crystal  case  method  remark  quadrupole coupling C_Q of ⁶⁷Zn [MHz]
amorphous InGaZnO₄ generated with a cooling rate of 270 K/ps  Zn atom (bonded to 4 O; 3.41 Å from the defect) at an O vacancy holding one H (charge +1; as H on metal; the missing O was bonded to 1 In and 2 Zn; nearest metals Zn at 1.8 Å, In at 2.2 Å, Zn at 2.3 Å, In at 2.8 Å and Ga at 3.1 Å)  HSE06 on r²SCAN geometries  such values missed their lab check; a learned potential made the glass; includes a lasting rearrangement of the glass  -24.6